Computed values

bond-breaking step H₂O* → OH* + hydrogen adatom on iridium (111) with a preadsorbed PF₃ density of 2.9 nm⁻², 1.03 nm² cell by RPBE//rev-vdW-DF2 → E_a from the adsorbed reactant 1.00 eV, reverse activation energy relative to the separately adsorbed products 0.47 eV, E_TS(covered) − E_TS(clean), both relative to the gas phase 0.12 eV